ZnMgLi2As2 (P-4m2, tetragonal)
functional: WC
remark: doubtful: it includes the strain energy of another functional's geometry
alloy formation enthalpy from the F-43m parent compounds LiMgAs and LiZnAs: 17.28 meV/atom